Calculated properties

1. tetragonal ordered Hg₀.₅Zn₀.₅Se (I4̄2d, no. 122), silver at the zinc position, site fraction 1/8: DFT (LDA) (remark: doubtful: it includes the strain energy of another functional's geometry) substitution energy E_sub 1.77 eV
2. orthorhombic GdCoPbSi₂ (Fmm2, no. 42): DFT-PBEsol average Pb nearest-neighbor distance 2.492 Å
3. tetragonal Ca₂CuFeO₃Se(100) (P4/nmm, no. 129), 9.5 Å thick film: HSE03 net magnetic moment μ 0.62 μB/atom
4. tetragonal V₈Cr(101) (I4/mmm, no. 139), 8.4 Å thick film: DFT-PBEsol E_surf 2.97 J/m^2
5. TlIn5S6 (P21/m): r2SCAN+rVV10 theoretical largest energy gap near the Fermi level 1.252 eV, theoretical HOMO-LUMO energy gap ΔE_HL 1.252 eV
6. tetragonal AgAu₂InSb₂ (P4̄m2, no. 115), neutral vacant indium site, 24-atom supercell: DFT-PBEsol density of electronic states g(E) within roughly 0.4 eV on either side of the Fermi level 0.367 states/eV per atom
7. hexagonal ordered Ge₀.₇₅Si₀.₂₅C (P6̄m2, no. 187), neutral vacant silicon site, 32-atom supercell: rVV10 (remark: doubtful) total magnetic moment per cell 0.301 Bohr magnetons, maximum spin magnetic moment on a single atom 0.034 Bohr magnetons
8. Rb2AuCuTe2, (100) film, about 8 Å thick (on the ordered crystal's own axes), with K for the outermost Rb: DFT-PBEsol (remark: doubtful) freestanding-film absorptance A(589 nm) 2.022 %
9. LaMn6Sn4Ge2 (P6/mmm): DFT-PBEsol lowest zone-center optical phonon frequency (negative if imaginary) 81.41 cm⁻¹
10. Ru7Rh2Pt (P-6m2), Ag substituting for Ru (site 3 of 4), 14.3% Ag: DFT (r2SCAN) lattice parameter along the a axis 2.717 Å, unit-cell parameter c 22.04 Å, doped-site bond distance d_avg, averaged over the 12 nearest neighbours 2.799 Å, change in cell volume per atom 2.530 %
11. monoclinic FeTi₂Si₂(010) (C2/m, no. 12), 3.7 Å thick film: DFT (r2SCAN) (remark: doubtful: the cells may be in different spin or electronic states, so their differences needn't come from the stated change) E_surf 2.51 J/m^2
12. tetragonal Nb₃Ni₂(110) (I4/mmm, no. 139), 4.5 Å thick film: OFR2 (remark: doubtful: it includes the strain energy of another functional's geometry) E_surf 2.16 J/m^2
13. tetragonal ordered Zr₀.₈Ti₀.₂C(110) (I4/mmm, no. 139), 6.9 Å thick film: hybrid DFT (HSE06) (remark: doubtful: it includes the strain energy of another functional's geometry) E_surf 1.67 J/m^2
14. monoclinic La₃LuO₆ (Pm, no. 6), neutral vacant lanthanum site (site 1 of 3), 30-atom supercell: DFT (r2SCAN) average outward relaxation of the first-neighbor shell around the defect 0.307 Å, displacement d_max of the most displaced host atom 1.561 Å
15. Ba₄InO, slab cut parallel to the (001) plane, approximately 9 Å thick, indexed in the unit cell of the ordered structure: DFT (LDA) density of electronic states g(E) within roughly 0.2 eV on either side of the Fermi level 1.269 states/eV per atom
16. RhNiZn2 (Fm-3m): OFR2 density of electronic states g(E) within roughly 0.4 eV on either side of the Fermi level 0.404 states/eV per atom
17. orthorhombic Y₃IrO₇ (Cmcm, no. 63): r2SCAN+rVV10 (remark: doubtful: it includes the strain energy of another functional's geometry) E_form -2.99 eV/atom
18. orthorhombic Ti₂MoAl₃(100) (Cmmm, no. 65), 4.1 Å thick film: r2SCAN+SOC E_vac − E_F 4.33 eV
19. Ti2TaMn (P4/mmm), (110) surface, 12.6 Å film: hybrid DFT (HSE06) density of electronic states g(E) within roughly 0.2 eV on either side of the Fermi level 0.649 states/eV per atom
20. Zr₃C₂N, slab cut parallel to the (101̄0) plane, ~8 Å thick ({211} of the parent cubic lattice): DFT (LDA) E_vac − E_F 4.21 eV
21. orthorhombic Rh₆SnPb (Cmmm, no. 65): DFT (LDA) (remark: doubtful: it includes the strain energy of another functional's geometry) formation energy referenced to the I4/mmm phases of Rh₃Sn and Rh₃Pb 1.991 meV atom⁻¹
22. SnSi3 (Pmmn), (100) surface, 8.1 Å film, hydrogen-capped: DFT (r2SCAN) ionization potential 4.87 eV
23. tetragonal CaB₂C₂(100) (I4/mcm, no. 140), 10.7 Å thick film: revTPSS ionization potential 5.07 eV
24. orthorhombic ordered WAl₀.₅In₀.₅O₄ (Pmmm, no. 47): MGGAC theoretical bandgap 0.00 eV